Simulation summary

r²SCAN+rVV10 run on clean (0001) surface of ruthenium, reaction HfCp2Me2 → C12H15Hf* + H* (by C-H scission; HfCp2Me2 = bis(cyclopentadienyl)dimethylhafnium) at a full inhibitor layer of aniline (bound by aniline → C6H6N* + ½ H2; 1.9 per nm²), less one molecule per cell,, 1.57 nm² supercell finished: interatomic distance between the reacting carbon and hydrogen atoms at the transition state = 1.39 angstrom, interatomic distance between the reacting hydrogen and ruthenium atoms at the transition state = 1.67 angstrom, interatomic distance between the reacting carbon and ruthenium atoms at the transition state = 2.11 angstrom